SrZrO3/LaScO3 on SrZrO3(001) by a dielectric-dependent hybrid + spin-orbit coupling -> hole barrier from the first layer into the second -0.545 eV, calculated first layer's gap 5.93 eV, calculated second layer's gap 6.09 eV